First-principles data

Compound & Symmetry & Theory & Result \\
\hline
AgCdAlTe3 & Cc & the study of doping limits (r2SCAN, against HSE06's band edges) & lowest Fermi level attainable by p-type doping, referenced to the VBM 0.16 eV; depth of the n-type pinning level below the bottom of the conduction band 0.55 eV \\
CaCN2 & R-3m & the study of doping limits (r2SCAN, against HSE06's band edges) & lowest Fermi level attainable by p-type doping, referenced to the VBM 0.97 eV; depth of the n-type pinning level below the bottom of the conduction band 0.00 eV \\
AgCuP2S2 & P21/m & the study of doping limits (r2SCAN, against HSE06's band edges) & lowest Fermi level attainable by p-type doping, referenced to the VBM -0.88 eV; depth of the n-type pinning level below the bottom of the conduction band -0.05 eV; lower of the n-type and p-type doping limits -0.88 eV \\
CaTi2SnO6 & Pmc21 & the study of doping limits (r2SCAN, against HSE06's band edges) & lowest Fermi level attainable by p-type doping, referenced to the VBM 0.63 eV; depth of the n-type pinning level below the bottom of the conduction band 1.09 eV \\
In2GeTe & I-42d & the study of doping limits (r2SCAN+rVV10, against HSE06's band edges) & lowest Fermi level attainable by p-type doping, referenced to the VBM 0.15 eV; depth of the n-type pinning level below the bottom of the conduction band -0.40 eV \\
SrHf4N6 & Cmcm & the study of doping limits (r2SCAN, against HSE06's band edges) & lowest Fermi level attainable by p-type doping, referenced to the VBM 1.02 eV \\
Tl2SiS3 & P-1 & the study of doping limits (r2SCAN+rVV10, against HSE06's band edges) & lowest Fermi level attainable by p-type doping, referenced to the VBM -0.05 eV \\
CaMgZnP2 & P3m1 & the study of doping limits (r2SCAN, against HSE06's band edges) & lowest Fermi level attainable by p-type doping, referenced to the VBM -0.29 eV; depth of the n-type pinning level below the bottom of the conduction band 0.25 eV \\
As2Te2S & P21/c & the study of doping limits (r2SCAN+rVV10, against HSE06's band edges) & lowest Fermi level attainable by p-type doping, referenced to the VBM 0.00 eV; depth of the n-type pinning level below the bottom of the conduction band 0.22 eV; lower of the n-type and p-type doping limits 0.00 eV \\
ZnIn2GeN4 & Pc & the study of doping limits (r2SCAN+rVV10, against HSE06's band edges) & lowest Fermi level attainable by p-type doping, referenced to the VBM 1.20 eV; depth of the n-type pinning level below the bottom of the conduction band -1.19 eV \\
ZrSnO3 & R-3 & the study of doping limits (r2SCAN+rVV10, against HSE06's band edges) & lowest Fermi level attainable by p-type doping, referenced to the VBM 0.54 eV \\
Cu4HfTe4 & P-43m & the study of doping limits (r2SCAN, against HSE06's band edges) & lowest Fermi level attainable by p-type doping, referenced to the VBM 0.11 eV; depth of the n-type pinning level below the bottom of the conduction band 1.72 eV \\